Formula  Space group  Theory  Average distance from the Al site to its 8 nearest neighbors [angstrom]
Pt2AlSi  P2_1/m  PBEsol  2.629